r2SCAN predicts that the (332) intermetallic Co2Be surface (No. 140) has a surface energy per unit area of 2.6 J m⁻².

r2SCAN predicts that barium magnesium oxide (Ba2Mg3O5) (No. 129) has a V/N of 14 Å³ per atom.